DFT results

Within RPBE//rev-vdW-DF2, CH2CO adsorbed on Ru(10-15) (remark: the same calculation in rev-vdW-DF2 missed its lab check on binding energies) is found to have a harmonic free energy of adsorption at 10 Pa and 200 °C of 0.11 eV, a harmonic free energy of adsorption at 10 Pa and 300 °C of 0.39 eV and a harmonic free energy of adsorption at 10 Pa and 400 °C of 0.67 eV.

Cl/TiSi(210) (adatom, Si-terminated surface, b < c < a) was studied in rev-vdW-DF2 (remark: this method missed its lab check on binding energies), where its harmonic free energy of adsorption at 10 Pa and 200 °C equals -2.77 eV, its harmonic free energy of adsorption at 10 Pa and 300 °C equals -2.57 eV and its harmonic free energy of adsorption at 10 Pa and 400 °C equals -2.37 eV.

Within rev-vdW-DF2, WO2I/W(110) (remark: this method missed its lab check on binding energies; some starts fell apart, so it may be short-lived) is found to have a harmonic free energy of adsorption at 10 Pa and 200 °C of -3.96 eV, a harmonic free energy of adsorption at 10 Pa and 300 °C of -3.66 eV and a harmonic free energy of adsorption at 10 Pa and 400 °C of -3.36 eV.

Within r2SCAN+rVV10//rev-vdW-DF2, Co(CO)4/Co(0001) (remark: the same calculation in rev-vdW-DF2 missed its lab check on binding energies; a ligand is bound by another atom than usual; its magnetic state may differ from rev-vdW-DF2's) is found to have a harmonic free energy of adsorption at 10 Pa and 200 °C of -1.97 eV, a harmonic free energy of adsorption at 10 Pa and 300 °C of -1.64 eV and a harmonic free energy of adsorption at 10 Pa and 400 °C of -1.32 eV.

SiH2F2 adsorbed on Si-terminated tetragonal MoSi2(112) was studied in optB88-vdW//rev-vdW-DF2 (remark: the same calculation in rev-vdW-DF2 missed its lab check on binding energies), where its harmonic free energy of adsorption at 10 Pa and 200 °C equals 0.78 eV, its harmonic free energy of adsorption at 10 Pa and 300 °C equals 0.99 eV and its harmonic free energy of adsorption at 10 Pa and 400 °C equals 1.20 eV.

Within RPBE//rev-vdW-DF2, HCOOH adsorbed on Mo(110) (remark: the same calculation in rev-vdW-DF2 missed its lab check on binding energies) is found to have a harmonic free energy of adsorption at 10 Pa and 200 °C of 0.65 eV, a harmonic free energy of adsorption at 10 Pa and 300 °C of 0.92 eV and a harmonic free energy of adsorption at 10 Pa and 400 °C of 1.19 eV.

Within rev-vdW-DF2, Si2H6 adsorbed on Ru/Si-terminated CsCl-type RuSi(110) (remark: this method missed its lab check on binding energies; an adsorbate has partly split) is found to have a harmonic free energy of adsorption at 10 Pa and 200 °C of -1.51 eV, a harmonic free energy of adsorption at 10 Pa and 300 °C of -1.24 eV and a harmonic free energy of adsorption at 10 Pa and 400 °C of -0.97 eV.

Within rev-vdW-DF2, CH3 adsorbed on Al/Rh-terminated RhAl(110) (remark: this method missed its lab check on binding energies) is found to have a harmonic free energy of adsorption at 10 Pa and 200 °C of -0.71 eV, a harmonic free energy of adsorption at 10 Pa and 300 °C of -0.47 eV and a harmonic free energy of adsorption at 10 Pa and 400 °C of -0.23 eV.

Al(EtCp)(CH3)2 adsorbed on Al/Ir-terminated IrAl(110) was studied in rev-vdW-DF2 (remark: this method missed its lab check on binding energies), where its harmonic free energy of adsorption at 10 Pa and 200 °C equals -1.45 eV, its harmonic free energy of adsorption at 10 Pa and 300 °C equals -1.10 eV and its harmonic free energy of adsorption at 10 Pa and 400 °C equals -0.74 eV.

Within r2SCAN+rVV10//rev-vdW-DF2, cyclo[CH2CH2CH2CH2CH2CH2] on Si-terminated C54 TiSi2(111) (remark: the same calculation in rev-vdW-DF2 missed its lab check on binding energies) is found to have a harmonic free energy of adsorption at 10 Pa and 200 °C of 0.67 eV, a harmonic free energy of adsorption at 10 Pa and 300 °C of 0.89 eV and a harmonic free energy of adsorption at 10 Pa and 400 °C of 1.10 eV.

Si2Cl6 adsorbed on Si-terminated ZrSi2(021) (axes c < a < b) was studied in r2SCAN+rVV10//rev-vdW-DF2 (remark: the same calculation in rev-vdW-DF2 missed its lab check on binding energies), where its harmonic free energy of adsorption at 10 Pa and 200 °C equals 0.77 eV, its harmonic free energy of adsorption at 10 Pa and 300 °C equals 1.03 eV and its harmonic free energy of adsorption at 10 Pa and 400 °C equals 1.29 eV.

HCN on Hf/N-terminated HfN(100) was studied in RPBE//rev-vdW-DF2 (remark: the same calculation in rev-vdW-DF2 missed its lab check on binding energies; the program warned about an electronic state), where its harmonic free energy of adsorption at 10 Pa and 200 °C equals -0.07 eV, its harmonic free energy of adsorption at 10 Pa and 300 °C equals 0.18 eV and its harmonic free energy of adsorption at 10 Pa and 400 °C equals 0.43 eV.